Calculated properties

Fe3C2 (I4/mmm, No. 139) was studied in PBE, where its electronic DOS in a window of about ±0.2 eV centered on the Fermi energy equals 0.960 states/eV per atom, its spin polarisation near the Fermi level equals -42.77 % and its largest on-site spin moment equals 1.935 μ_B.

Within WC+SOC, a (0001)-cut slab of silver (~7 Å thick, outermost Ag replaced by Cu) (remark: doubtful) is found to have an electronic DOS in a window of about ±0.2 eV centered on the Fermi energy of 0.351 states/eV per atom.

Within PBEsol, fluorite-type Ga2Au (110) (film 11.0 angstroms in thickness) (remark: doubtful) is found to have an electronic DOS in a window of about ±0.2 eV centered on the Fermi energy of 0.375 states/eV per atom.

The (10-10) surface of Pd3CuSn4 (P-3m1) (10.7 Å film) was studied in optB88-vdW, where its electronic DOS in a window of about ±0.2 eV centered on the Fermi energy equals 0.397 states/eV per atom.

Within PBE+D3(BJ), rock-salt InAs (Fm-3m) is found to have an electronic DOS in a window of about ±0.2 eV centered on the Fermi energy of 0.556 states/eV per atom and a mean Fermi speed of 8.430 10⁵ m/s.

Within r2SCAN, NiAs-type CuSn (10-10) (film 3.5 angstroms in thickness) is found to have an electronic DOS in a window of about ±0.2 eV centered on the Fermi energy of 0.490 states/eV per atom.

Within PBEsol, Ti2SiGe (100) (C2/m, No. 12) (film 4.3 angstroms in thickness) is found to have an electronic DOS in a window of about ±0.2 eV centered on the Fermi energy of 0.566 states/eV per atom.

tin antimonide (I-4m2, No. 119) was studied in PBE, where its electronic DOS in a window of about ±0.2 eV centered on the Fermi energy equals 0.535 states/eV per atom.

Within LDA, a (001)-cut slab of nickel monosilicide (~11 Å thick, outermost Ni replaced by Pt) is found to have an electronic DOS in a window of about ±0.2 eV centered on the Fermi energy of 0.327 states/eV per atom.

FeLaSi (100) (P4/nmm, No. 129) (film 10.1 angstroms in thickness) was studied in r2SCAN+rVV10, where its electronic DOS in a window of about ±0.2 eV centered on the Fermi energy equals 1.116 states/eV per atom.

Within PBEsol, CuW (100) (P4/nmm, No. 129) (film 7.9 angstroms in thickness) is found to have an electronic DOS in a window of about ±0.2 eV centered on the Fermi energy of 0.869 states/eV per atom.

TaSiC2 (11-20) (R3m, No. 160) (film 9.6 angstroms in thickness) was studied in r2SCAN, where its electronic DOS in a window of about ±0.2 eV centered on the Fermi energy equals 0.209 states/eV per atom.